Simulation summary

RPBE on rescaled r2SCAN geometries gives a freestanding 1.09-nm-thick (112)-oriented thin film of NbP (niobium phosphide) (space group I4₁md, no. 109) (10 atomic layers, unlike faces with the top one Nb-terminated, with 3.4 O atoms/nm² adsorbed in an ordered layer on the top face, 300 K, current along [1-10]) (remark: not checked against measurements; for the clean film: functionals differ widely on its moments) a ratio to the clean film's ballistic conductance (along the same crystal direction) of 0.564.